Simulation summary

Crystal; Case; Method; Remark; Result
a-Hf₂Si₂O₅N₂; reaction Hf-O + NH3 → Hf-NH2 + H-O of one molecule with one Hf-O bond, at one 2.33 Å bond picked as typical, with the attacked Hf bonded to 5 O and 2 N, and the leaving O to 1 Si and 2 Hf at angles of 87° and 108° to the bond, in the product; r2SCAN+rVV10; "a learned potential made the glass; other bonds change too; the attacked bond doesn't fully break"; "Hf–O distance for the scissile bond (attacked to departing atom) 2.79 angstrom; d(Hf–N) between the attacked atom and the N from the molecule 2.31 angstrom; r(N_mol···H_transferred) 2.58 angstrom; O···H distance (leaving atom to transferred atom) 0.97 angstrom"
a-HfSiO₄; reaction Hf-O + H2S → Hf-SH + H-O of one molecule with one Hf-O bond, in the pre-reaction complex at one representative 2.06 Å Hf–O bond, attacked Hf coordinated by 6 O, leaving O by 3 Hf at 111° and 115° to that bond; r2SCAN+rVV10; "a learned potential made the glass; other bonds change too"; "Hf–O distance for the scissile bond (attacked to departing atom) 2.04 angstrom; d(Hf–S) between the attacked atom and the S from the molecule 3.08 angstrom; r(S_mol···H_transferred) 1.36 angstrom; O···H distance (leaving atom to transferred atom) 2.65 angstrom"